Calculated properties

Task: estimate the r2SCAN meta-GGA result for Sc on Al's site in zinc-blende AlP (F-43m).
Answer: net atomic charge of Sc from Bader analysis, defect charge state 0 1.72 e